Simulation summary

α-cristobalite SiO2(101) with 4.9 single silanols per nm², band of the O-H stretch of weakly hydrogen-bonded OH bonded to Si (the higher in wavenumber of 2 such; 2 modes per cell) at the reacting site before the step O-SiMe3* + HfCl4 → O-HfCl3* + SiMe3Cl (earlier: SiMe3(NMe2) binds at O-H and loses NMe2 as HNMe2), 1.6 nm² cell | r²SCAN+rVV10 | mean length of the stretching bonds 0.965 Å | Cartesian force constant between the bond's two atoms (along the bond) 48.6 eV/Å² | hydrogen-bond length from H to O 2.42 Å